Simulation summary

At the r²SCAN level, the complex formed by a magnesium substitutional on hafnium and a tin substitutional on hafnium in baddeleyite-type HfO2 (charge state -2) (remark: such values missed their lab check, which had only other elements) shows an initial-state Hf 4f core-level shift ΔEB with respect to the perfect crystal for the atom at 3.9 Å from the defect centre of -0.57 eV and an initial-state Hf 4f core-level shift ΔEB with respect to the perfect crystal for the atom at 4.0 Å from the defect centre of -0.37 eV.
According to r²SCAN, the complex formed by a phosphorus substitutional on silicon and a hafnium-site vacancy in zircon-type HfSiO4 (charge state -3) (remark: such values missed their lab check, which had only other elements) has a Hf 4f binding-energy shift from the defect-free crystal in the initial-state approximation (average of 2 atoms 4.3 Å from the defect center) of -1.31 eV and an initial-state Hf 4f core-level shift ΔEB with respect to the perfect crystal for the atom at 4.5 Å from the defect centre of -0.48 eV.